{"formula": "NbPdAl", "sg": "P6_3/mmc, #194", "xc": "rSCAN", "formation energy from the elements [eV per atom]": -0.51}
{"formula": "stannite Ag2CdGeSe4", "xc": "DFT-HSE06", "remark": "doubtful: it includes the strain energy of another functional's geometry", "formation energy from the elements [eV per atom]": -0.41}
{"formula": "KNaLiVS4", "sg": "I-4, #82", "xc": "SevenNet-l3i5 (machine-learned potential)", "formation energy from the elements [eV per atom]": -1.11}
{"formula": "Na2CdO2", "sg": "I4/mmm, #139", "xc": "DFT-r2SCAN", "formation energy from the elements [eV per atom]": -1.29}
{"formula": "Zn3GaN4", "sg": "P-43m, #215", "xc": "DFT-r2SCAN", "formation energy from the elements [eV per atom]": 0.24}
{"formula": "Zn4SSeTe2", "sg": "I-42m, #121", "xc": "r²SCAN+D3(BJ)", "remark": "doubtful: it includes the strain energy of another functional's geometry", "formation energy from the elements [eV per atom]": -0.68}
{"formula": "Na2InBiIBr5", "sg": "P1, #1", "xc": "DFT-PBEsol", "formation energy from the elements [eV per atom]": -1.12}
{"formula": "GdIrSi3", "sg": "I4mm, #107", "xc": "DFT-PBEsol", "formation energy from the elements [eV per atom]": -0.88}
{"formula": "W3Mo2C5", "sg": "P-6m2", "xc": "r²SCAN-L", "formation energy from the elements [eV per atom]": -0.21}
{"formula": "In2CCl2", "sg": "P-3m1", "xc": "DFT (LDA)", "formation energy from the elements [eV per atom]": -0.22}
{"formula": "Hf4ZnGaO2", "sg": "P-6m2, #187", "xc": "SevenNet-0 (machine-learned potential)", "formation energy from the elements [eV per atom]": -1.23}
{"formula": "LiSrCuCl6", "sg": "P312, #149", "xc": "DFT-HSE06", "formation energy from the elements [eV per atom]": -1.43}